First-principles data

| Compound | Symmetry | Case | Theory | Remark | Result |
|---|---|---|---|---|---|
| Mg6RhIn2 | P-62m | - | MACE-MPA-0 (machine-learned potential) | - | V/N 21.2 Å3/atom |
| HfZrPtSe<sub>6</sub> | P3m1, #156 | +3.38% shear deformation between [11-20] and [1-100] | rVV10 | - | wavenumber of the lowest-lying optical phonon at the Brillouin zone centre (negative if imaginary) 19.60 cm^-1 |
| Fe4SiGe3 | Im-3m | - | HSE06 hybrid DFT | - | calculated VBM–CBM gap 0.00 eV |
| BaAuSi<sub>2</sub>P<sub>3</sub> | P2<sub>1</sub>/m, #11 | - | DFT (PBEsol) | - | ε(0) 17.7 |
| NaHf<sub>2</sub>N<sub>3</sub> | P-3m1, #164 | +0.5% equibiaxial strain in (0001) | PET-MAD-S 1.6 (machine-learned potential) | - | strain energy E<sub>s</sub> 0.893 meV/atom; average in-plane stress (σ<sub>xx</sub> + σ<sub>yy</sub>)/2 (tensile > 0) 2.345 GPa |
| MnNiPdSe<sub>6</sub> | P312, #149 | - | DFT (PBEsol) | not the ground state; doubtful: it includes the strain energy of another functional's geometry | E<sub>f</sub> -0.34 eV/atom |
| Rh2CdHg3 | Cmmm | - | HISS+SOC | - | V/N 17.6 Å3/atom |
| PdTeSe<sub>4</sub> | P2/m, #10 | - | r2SCAN meta-GGA | - | E<sub>f</sub> -0.13 eV/atom |